Cl4ORbTa in P2/c, no. 13; r2SCAN+rVV10; lowest zone-center optical phonon frequency: 34 1/cm; highest Γ-point phonon frequency including LO–TO splitting: 783 1/cm; mean wavenumber of the polar vibrational modes: 155 1/cm
AsGeSe in Pnna, no. 52; r2SCAN+rVV10; lowest zone-center optical phonon frequency: 26 1/cm; highest Γ-point phonon frequency including LO–TO splitting: 323 1/cm
As10P4Sr3 in P2_1/c, no. 14; r2SCAN+rVV10; lowest zone-center optical phonon frequency: 36 1/cm; highest Γ-point phonon frequency including LO–TO splitting: 418 1/cm
BiLiS2 in C2/m, no. 12; r2SCAN+rVV10; lowest zone-center optical phonon frequency: 58 1/cm; highest Γ-point phonon frequency including LO–TO splitting: 319 1/cm; mean wavenumber of the polar vibrational modes: 63 1/cm
petedunnite (CaO6Si2Zn); r2SCAN+rVV10; lowest zone-center optical phonon frequency: 110 1/cm; highest Γ-point phonon frequency including LO–TO splitting: 1130 1/cm
CsI4Tl in I-4, no. 82; r2SCAN; lowest zone-center optical phonon frequency: 13 1/cm; highest zone-centre vibrational wavenumber excluding the longitudinal-optical (LO) shift: 146 1/cm
thallium monofluoride in Cmcm, no. 63; r2SCAN+rVV10; lowest zone-center optical phonon frequency: 29 1/cm; highest Γ-point phonon frequency including LO–TO splitting: 337 1/cm; mean wavenumber of the polar vibrational modes: 94 1/cm
PbTe2Zn in P3m1, no. 156; r2SCAN+rVV10; lowest zone-center optical phonon frequency: 38 1/cm; highest Γ-point phonon frequency including LO–TO splitting: 191 1/cm; mean wavenumber of the polar vibrational modes: 62 1/cm
2H-cadmium diiodide; r2SCAN+rVV10; lowest zone-center optical phonon frequency: 58 1/cm; highest Γ-point phonon frequency including LO–TO splitting: 150 1/cm; mean wavenumber of the polar vibrational modes: 87 1/cm
I4Pb5Te3 in P-1, no. 2; r2SCAN+rVV10; lowest zone-center optical phonon frequency: 8 1/cm; highest Γ-point phonon frequency including LO–TO splitting: 136 1/cm; mean wavenumber of the polar vibrational modes: 14 1/cm
gallium oxide bromide in Pmmn, no. 59; r2SCAN+rVV10; lowest zone-center optical phonon frequency: 66 1/cm; highest Γ-point phonon frequency including LO–TO splitting: 727 1/cm
HgInTeCl3 in P21/m; r2SCAN+rVV10; lowest zone-center optical phonon frequency: 28 1/cm; highest Γ-point phonon frequency including LO–TO splitting: 291 1/cm